ωB97X-D3(BJ) run on gaseous NFBr2⁻, doublet, much stretched, anion of: dibromofluoroamine finished: internuclear separation R(N–F) = 1.377 angstrom, N-Br distance (min.) = 1.887 angstrom
ωB97X-D3(BJ) run on gaseous NFBr⁺, singlet, cation of: bromofluoronitrogen finished: internuclear separation R(N–F) = 1.278 angstrom, internuclear separation R(N–Br) = 1.737 angstrom, Br–N–F valence angle = 112 °
PBE0-D3(BJ) run on gaseous NFCl2 finished: interatomic distance between the central nitrogen atom and the fluorine atom of the ligand = 1.387 angstrom, interatomic distance between the central nitrogen atom and the chlorine atom of the ligand = 1.744 angstrom, intrinsic atomic orbital charge on the central N = 0.00 e, central-atom N charge from Bader charge analysis = 0.12 e